Calculated properties

Task: estimate the r²SCAN+rVV10 result for a shorted capacitor of wurtzite Al0.67Sc0.33N (0001) between Pt(111) electrodes (8 cation planes thick, ordered alloy with zigzag chains of the rarer cation, fcc Pt strained to fit the film, abrupt single-domain model, polarized from bottom to top, with one N vacancy in the outermost layer at the bottom interface, one per 55 Å², neutral cell) (remark: not checked against measurements).
Answer: VFE (uncorrected, relative to N2 at 0 K) 1.19 eV, ΔN_e (Bader, defect to bottom electrode's own atoms) 1.50 and electrons transferred from defect to top-electrode atoms (Bader) 0.02

Task: estimate the LAK on r²SCAN geometries result for cubic SrTiO3 (Pm-3m) containing 2.1×10²¹ cm⁻³ substitutional Nb on Ti sites (12.5% site fraction) (periodic array of neutral dopants, at the undoped r2SCAN lattice, no spin-orbit coupling) (remark: not checked against measurements; forms that distort the whole host were lower).
Answer: free electrons per dopant 1

Q: What does collision-limit rate theory on PBE0-D3(BJ)//ωB97X-D3(BJ) give for AlF3 + (CH3)3CNH2 → Al((CH3)3CNH)F2 + HF (protonolysis, gas phase) (remark: the same calculation in ωB97M-V missed its lab check on rates; no saddle was found, and the real rate may be far lower; the pair may be trapped as a complex)?
A: The log10 of an upper limit on the rate constant (cm³ molecule⁻¹ s⁻¹) at 100 °C in the high-pressure limit is -20.5, the log10 of an upper limit on the rate constant (cm³ molecule⁻¹ s⁻¹) at 200 °C in the high-pressure limit is -18.3, the log10 of an upper limit on the rate constant (cm³ molecule⁻¹ s⁻¹) at 300 °C in the high-pressure limit is -16.9 and the log10 of an upper limit on the rate constant (cm³ molecule⁻¹ s⁻¹) at 400 °C in the high-pressure limit is -15.9.

Q: What does rev-vdW-DF2 give for a single Hf adatom on bare RuAl(110) (remark: the same calculation in r2SCAN+rVV10 missed its lab check on barriers)?
A: The adatom migration barrier for hopping in the most favorable direction is 1.390 eV.

Task: estimate the r²SCAN+rVV10 result for antipolar orthorhombic Pbca ZrO2 with a gadolinium cation fraction of 12.5% and a compensating oxygen-vacancy concentration of 3.12% of O sites (clamped to the polar phase's (111) plane at 0% biaxial strain, in its own lowest orientation, one quasi-random Zr28Gd4O62 cell) (remark: not checked against measurements).
Answer: min(a_pc, b_pc, c_pc) 5.095 Å, intermediate pseudocubic lattice constant 5.163 Å and pseudocubic long-axis length 5.267 Å

Q: What does transition-state theory on RPBE with r²SCAN+rVV10's prefactor give for a single bismuth adatom at an A-type step, with its square microfacet, on Ag(111) (remark: the same calculation in r2SCAN+rVV10 missed its lab check on barriers)?
A: The hopping rate per path along the step edge, at its foot, at 25 °C is 1.2e+07 s⁻¹, the hopping rate per path along the step edge, at its foot, at 100 °C is 1.3e+08 s⁻¹, the hopping rate per path along the step edge, at its foot, at 250 °C is 1.9e+09 s⁻¹ and the hopping rate per path along the step edge, at its foot, at 400 °C is 8.7e+09 s⁻¹.

Q: What does B3LYP-D4/C-PCM with no outer waters give for the [Ga(C10H8N2)(H2O)4]3+ cation in aqueous media (octahedral, singlet, ligand bound by 2 ring N; ligand, in any protonation state: 2,2′-bipyridine)?
A: The shortest bond length from Ga to the ligand's ring N is 2.019 Å, the longest bond length from Ga to the ligand's ring N is 2.027 Å, the shortest Ga–OH2 bond length is 2.020 Å and the longest Ga–O(H2O) bond is 2.040 Å.

Q: What does LAK on r²SCAN geometries give for a Ga atom (bonded to 4 O at 1.83 to 1.88 Å) in amorphous In-Ga mixed oxide with a molar In-to-Ga ratio of 1:2 (defect-free, quenched sample 6) (remark: such values missed their lab check; a learned potential made the glass)?
A: The ⁷¹Ga quadrupole coupling constant (C_Q) is 26.4 MHz.

Q: What does r2SCAN give for an O atom (bonded to 3 In and 1 Zn; 1.74 Å from the defect) at two interstitial H from a split H2 (charge 0; as one H on metal and a hydroxyl; the metals nearest to either H are Zn at 1.6 Å, Zn at 1.7 Å, In at 2.6 Å, Zn at 2.6 Å and In at 2.6 Å) in amorphous In-Zn mixed oxide with a molar In-to-Zn ratio of 2:1 (remark: such values missed their lab check; a learned potential made the glass)?
A: The C_Q (e²qQ/h) of ¹⁷O is 2.87 MHz and the EFG tensor asymmetry is 0.65.

Task: estimate the r2SCAN result for the (0001) surface of SiC in P63mc (6H polytype, 30.2 Å slab, relaxed in the 1×1 cell, cut between atomic planes 1.89 Å apart, with Si outermost on one side and C on the other, on the side cut with C outermost, for the outermost C atom) (remark: may depend on the slab's thickness).
Answer: outward displacement from the ideal bulk position -0.16 Å, displacement parallel to the surface from the ideal bulk site 0.00 Å, QTAIM atomic charge -2.21 e, shortest carbon-silicon distance 1.826 Å and magnetic moment on the atom 0.43 μ_B

Task: estimate the r²SCAN with semicore states result for an O atom (bonded to 2 Ga and 1 Zn at 1.83 to 1.88 Å) in amorphous mixed oxide of indium, gallium and zinc in the atomic proportions 1:3:6 (defect-free, quenched sample 5) (remark: such values missed their lab check; a learned potential made the glass).
Answer: C_Q (e²qQ/h) of ¹⁷O 5.39 MHz

Task: estimate the transition-state theory with Eckart tunneling on ωB97M-V//ωB97X-D3(BJ) result for the vapor-phase conversion of TaHF4 and SiH4 into TaH2F3 and SiH3F by exchange of ligands (remark: not checked against measurements).
Answer: common logarithm of the limiting high-pressure reaction probability per collision at 100 °C -15.6, common logarithm of the limiting high-pressure reaction probability per collision at 200 °C -13.2, common logarithm of the limiting high-pressure reaction probability per collision at 300 °C -11.6 and common logarithm of the limiting high-pressure reaction probability per collision at 400 °C -10.4

Q: What does r2SCAN give for Nb-for-Ru substitution in amorphous Ru46W28N26 (mean over sites) (remark: not checked against measurements; a learned potential made the glass; only 2 sites gave a value)?
A: The substitutional formation energy referenced to bulk Nb and bulk Ru is -1.31 eV.

Q: What does r2SCAN give for dissolved Li in hexagonal dipalladium silicide (Pd2Si) in P-62m (rich limits set by the pure elements or spontaneous vacancies, ignoring other compounds) (remark: this method missed its lab check; this route is in doubt)?
A: The equilibrium activation energy for diffusion by the Pd vacancy mechanism, relative to its most stable site (Pd-rich limit) is 4.09 eV and the equilibrium activation energy Q for diffusion via Pd vacancies in the Si-rich limit, measured from its lowest-energy site is 1.66 eV.

Q: What does r2SCAN give for migration of the B interstitial in cubic columbium (Nb) in Im-3m (at the highest saddle for diffusion in three dimensions, B next to 4 Nb)?
A: The Bader charge on B is -1.39 e and the volume of the B atom's Bader basin is 11.8 Å3.

Task: estimate the binary-encounter-Bethe (BEB) theory on G0W0 levels//ωB97X-D3(BJ) result for gaseous BrF2 (name: bromine difluoride) (remark: this method missed its lab check).
Answer: maximum total electron-impact ionization cross section 6.11 Å²